First-principles data

At the PBEsol on r²SCAN+rVV10 geometries level, (Lu, Ta) co-doped rutile TiO2 with 1 Lu and 1 Ta on Ti sites in 16 formula units (lowest-energy arrangement identified, zero stress, space group Cm (No. 8), axes of the ideal rutile cell with a ≤ b) (remark: not checked against measurements; the rutile cell can't hold a distortion that may lower it) shows a mean Z*_aa(Ti) of 6.13 e, a mean Ti BEC along b of 6.13 e, a ⟨Z*_cc⟩ of Ti of 7.44 e, a mean Z*_aa(Lu) of 4.43 e, a mean Lu BEC along b of 4.43 e and a ⟨Z*_cc⟩ of Lu of 4.91 e.
According to r²SCAN+rVV10, the band of the Si-N stretch of N bonded to two C and Si (mixed with the symmetric N-C stretch of CH3 bonded to N; one mode per cell) at the reacting site after the step SiMe3(NMe2) → SiMe3* + NMe2* on adsorbate-free β-Si3N4(0001) surface (1.5 nm² surface cell) (remark: such values missed their lab check in r2SCAN+rVV10; the product may have lower forms) has a harmonic frequency of 718 1/cm and a ν̃_harm with H replaced by ²H of 671 1/cm.
At the HSE06 on r²SCAN+rVV10 geometries level, perovskite BaTiO3 ((001) film clamped to the lattice of LaNiO3, space group P4mm) (remark: not checked against measurements) shows a calculated band-gap energy of 3.50 eV.
At the transition-state theory on HSE06-D3(BJ)//r²SCAN+rVV10 level, the etch step CF3I(g) → CF3 (on 1 O and 1 Ti) + I (on 1 Ti), with the surface's Ti-O parted (CF3I breaking its C-I bond) on clean anatase TiO2(001) (1.28 nm² supercell) (remark: not checked against measurements; the surface is metastable, as it has a lower form) shows a base-10 logarithm of the forward rate per unoccupied site in s⁻¹, from the gas at 1 Torr, 250 °C of -8.4, a base-10 logarithm of the forward rate per unoccupied site in s⁻¹, from the gas at 1 Torr, 600 °C of -4.3, a log10 of the first-order rate constant in s⁻¹ for reaction of the adsorbed reactant at 25 °C of -21.6, a log10 of the first-order rate constant in s⁻¹ for reaction of the adsorbed reactant at 250 °C of -6.8 and a log10 of the first-order rate constant in s⁻¹ for reaction of the adsorbed reactant at 600 °C of 1.0.
According to r²SCAN+rVV10, the band of the bend of OH bonded to two Zn (mixed with the bend of OH bonded to Ga and In; the lower in wavenumber of 2 such; one mode per cell) at the reacting site after the step O-SiH2(NEt2)* + H2O → O-SiH2(OH)* + HNEt2 (earlier: SiH2(NEt2)2 binds at O-H and loses NEt2 as HNEt2) on amorphous InGaZnO4 with a surface OH density of 6.9 nm⁻² (1.2 nm² surface cell) (remark: such values missed their lab check in r2SCAN+rVV10; one small patch, and a learned potential made the glass; the product may have lower forms) has a harmonic frequency of 674 1/cm and a ν̃_harm with H replaced by ²H of 493 1/cm.
According to ωB97M-V//ωB97X-D3(BJ), the gas-phase insertion Ti(N(CH3)2)2Cl2 + SiF2 → Ti(N(CH3)2)2(SiClF2)Cl has a quantum tunnelling correction factor at 100 °C from the Eckart model for the highest transition state of 1, a quantum tunnelling correction factor at 200 °C from the Eckart model for the highest transition state of 1, a quantum tunnelling correction factor at 300 °C from the Eckart model for the highest transition state of 1 and a quantum tunnelling correction factor at 400 °C from the Eckart model for the highest transition state of 1.
According to DFT-r2SCAN, a Ga atom (neighbours O at 1.79, 1.79, 1.88 and 1.95 Å; nearest metal Ga at 2.62 Å; 2.44 Å from the defect) at an O vacancy (charge +2; the missing O was bonded to 2 Ga and 1 Zn; nearest metals Zn at 2.1 Å, Ga at 2.4 Å, Ga at 2.6 Å, Ga at 2.9 Å and Ga at 3.2 Å) in non-crystalline Ga-Zn oxide of metal composition Ga:Zn = 5:1 (remark: such values missed their lab check; a learned potential made the glass) has a ⁷¹Ga quadrupole coupling constant (C_Q) of 31.0 MHz and an asymmetry parameter of the nuclear quadrupole interaction of 0.51.
At the DFT-r2SCAN level, a defect pair of substitutional P on the Si site and substitutional P on the Si site in sinoite (disilicon dinitride oxide) (charge -2, C1 symmetry, local vibrational mode: the 2nd highest of 2, mostly of atoms other than the defect's P, in a phonon gap) (remark: its lab check passed, but had no case like this) shows a harmonic vibrational frequency of 823 1/cm.
At the RPBE//rev-vdW-DF2 level, CH3OH* → CH2OH* + H* on Mo(321) precovered with 3.6 N(CH3)2/nm² (supercell area of 1.11 nm²) shows a reverse activation energy relative to the separately adsorbed products of 0.94 eV, a transition-state energy relative to the gas-phase reactant of 1.63 eV and a change in apparent activation energy relative to the clean surface, both measured from the gas phase of 1.25 eV.
According to DFT-r2SCAN, an unsupported (10-10) film with a thickness of 1.14 nm, made of Al3Cu2 [#164] (10-atomic-layer slab with two Al-terminated surfaces) (remark: this method missed its lab check on elements' work functions) has a work function of 4.47 eV.
According to rev-vdW-DF2, SiHCl3* dissociation to SiHCl2* + Cl* on the (10-12) face of Si-terminated NbSi2 carrying 3.9 CH3O per nm² (supercell area of 1.53 nm²) (remark: this method missed its lab check on clean surfaces' barriers; it may split as it lands; the path may rise further; only an estimate, as no saddle converged) has a forward barrier E_a,fwd, referenced to the adsorbed reactant of 0.42 eV.
According to DFT-r2SCAN, Pt on Ti's site in tetragonal SrTiO3 [I4/mcm] (net spin 1 μB at charge +1 and 0 μB at charge 0) (remark: depends on the cell's size; may include a distortion of the host itself; such energies were too low in their lab check) has a photon energy of vertical emission on electron capture at charge +1, if radiative of 1.40 eV and an E_opt (vertical), hole photoionization to the valence band from charge +1 of 0.90 eV.
At the DFT-r2SCAN level, substitutional N on the O site in monoclinic zirconium oxide [#14] (oxygen site having 3 zirconium neighbours, mean distance 2.09 Å, excess of spin-up over spin-down worth 1 μB at charge +2 and 0 μB at charge +1, charge +1 relaxed to a metastable form) (remark: it has rearranged away from the named sites; one charge is never the lowest (negative U); the host also self-traps holes; such energies were too low in their lab check) shows an E_opt (vertical), hole photoionization to the valence band from charge +2 of 2.60 eV.
At the B3LYP-D4/C-PCM level, the third transition state in the aqueous cleavage of the Si-Ge bond of SiH(GeH3)(OH)-GeH3 (a cluster model of SiGe) by OH⁻ with N(CH3)4⁺ (3 further explicit waters, etchant at 1 mol/L, its parts already together, associative path; at this point: H transfer) shows a Si–Ge distance to the leaving group of 4.133 Å and a modulus of the imaginary frequency ω_i of 1419 1/cm.
According to HSE06 on r²SCAN geometries, an O atom (bonded to 3 Ga; 2.87 Å from the defect) at an O vacancy holding one H (charge +1; as H on metal; the missing O was bonded to 3 Ga; nearest metals Ga at 1.9 Å, Ga at 2.1 Å, Ga at 2.4 Å, Ga at 3.4 Å and Ga at 3.6 Å) in non-crystalline In-Ga oxide of metal composition In:Ga = 1:5 (remark: such values missed their lab check; a learned potential made the glass; includes a lasting rearrangement of the glass) has a ¹⁷O QCC (C_Q) of 3.81 MHz.
At the TASK on r²SCAN geometries level, GaSb (F-43m) with Zn on 6.25% of the Ga sites (1.1×10²¹ cm⁻³) (periodic array of neutral dopants, at the undoped r2SCAN+rVV10 lattice, no spin-orbit coupling) (remark: not checked against measurements) shows a M_rms·V_cell for dopant scattering of holes (q = 0.73 Å⁻¹, states 0.32 eV from E_v) of 71 eV Å³.
At the LAK on r²SCAN geometries level, an O atom (bonded to 1 In and 3 Zn; 3.21 Å from the defect) at an O vacancy (charge +2; the missing O was bonded to 2 In and 2 Zn; nearest metals Zn at 2.0 Å, In at 2.4 Å, Zn at 2.6 Å, In at 2.9 Å and Zn at 3.3 Å) in non-crystalline In-Zn oxide of metal composition In:Zn = 1:5 (remark: such values missed their lab check; a learned potential made the glass) shows a ¹⁷O QCC (C_Q) of 2.03 MHz.
At the DFT (LDA) level, a NbOClBr monolayer adopting the NbOI2 structure, bridging Cl and Br alternating, metals dimerized across Cl (PE phase, fixed FE cell) (remark: not checked against measurements) shows an energy change on going from the polar form to this one of 0.47 meV per 8-atom cell.
According to HSE06 on r²SCAN geometries, a Ga atom (with a share of the trapped electrons; neighbours O at 1.84, 1.85 and 1.90 Å; nearest metal Ga at 2.66 Å; 1.54 Å from the defect) at an O vacancy (charge 0; the missing O was bonded to 2 Ga and 1 Zn; nearest metals Ga at 1.5 Å, Ga at 1.6 Å, Zn at 1.9 Å, Ga at 3.5 Å and Zn at 3.5 Å) in amorphous multicomponent oxide with In, Ga and Zn cations in a mole ratio of 1:3:2 (remark: such values missed their lab check; a learned potential made the glass) has a ⁷¹Ga quadrupole coupling constant (C_Q) of 8.5 MHz and an asymmetry parameter of the nuclear quadrupole interaction of 0.56.
At the rev-vdW-DF2//r²SCAN+rVV10 level, the reaction W(CO)6 → W(CO)5* + CO (neutral ligand's displacement) on hydroxyl-covered α-Al2O3(0001) surface bearing 15.3 bridging OH groups nm⁻² (1.37 nm² supercell) (remark: not checked against measurements; a lower path may exist) shows a barrier height referenced to the adsorbed state of 1.66 eV, an apparent activation energy (TS relative to the separated reactants) of 1.29 eV, a barrier for the back reaction of the adsorbed products of 0.77 eV and an overall activation energy, largest rise from any state to a later one, with desorption included of 1.66 eV.
At the TASK on r²SCAN geometries level, orthorhombic MgZnO2 (Pmc2₁) doped with H at 1.56% of the O sites, i.e. 6.6×10²⁰ H per cm³ (ordered alloy, periodic array of neutral dopants, site beside 2 Mg and 2 Zn, at the undoped r2SCAN lattice, site symmetry m, no spin-orbit coupling) (remark: not checked against measurements; another form is close in energy, and other methods may prefer it) shows a band velocity renormalization v/v_undoped at the Fermi surface (corrected for Brillouin-zone folding) of 0.81, a Bloch spectral weight of the unfolded band at the Fermi level E_F of 83 %, a H contribution to the band at the Fermi level of 0.6 % and a contribution of the replaced host atom to the band at the Fermi surface before doping of 1.0 %.
At the DFT-r2SCAN level, Ge on Al's site in zinc-blende AlAs [F-43m] (net spin 0 μB at charge +1 and 1 μB at charge 0) (remark: such values missed their lab check) shows a Franck–Condon energy E_FC in final charge state +1, from the ground-state geometry of initial charge state 0 of 0.21 eV, a Huang–Rhys S of the final charge state +1 after a vertical transition at the geometry of charge state 0 of 8.3, an effective vibrational quantum ħΩ at charge +1 along the generalized coordinate Q between charge states +1 and 0 of 24 meV, a Franck–Condon energy E_FC in final charge state 0, from the ground-state geometry of initial charge state +1 of 0.19 eV, a Huang–Rhys S of the final charge state 0 after a vertical transition at the geometry of charge state +1 of 7.7 and an effective vibrational quantum ħΩ at charge 0 along the generalized coordinate Q between charge states +1 and 0 of 22 meV.
At the ωB97X-D3(BJ) level, WO2Cl2 + BBr3 → WO2BrCl + BBr2Cl (gas-phase ligand exchange) shows a molar entropy of the transition structure for elementary step 1 of 2 on the singlet PES relative to the separated reactants (298 K, 1 bar) of -174.4 J/(mol K) and a ΔZPVE (TS minus isolated reactants, singlet PES, step 1 of 2) of 0.9 kJ mol⁻¹.
At the r²SCAN with HSE06 band edges level, substitutional Gd on the Y site in YAG (yttrium aluminum garnet) [#230] (optimal growth conditions for doping, Gd at -8.15 eV and Y at -8.43 eV on a chemical-potential scale where the pure elements are 0) (remark: the defect may not keep this charge in a larger cell; the guest's 4f shell is frozen; not checked against measurements) shows a formation energy at the VBM for charge state -1 of 6.48 eV.